Calculated properties

formula, symmetry, functional, bulk modulus [GPa]
Hf3SnO8, P2, r2SCAN, 191